We ran DFT (PBEsol) on the (100) surface of CaMg2Cu4 in I4/mmm (16.4 Å film) and found that its surface energy is 1.30 J/m².